First-principles data

According to DFT (LDA), Sn2PtSe6 in R-3, No. 148 has a volume per atom of 22.9 Å³/atom.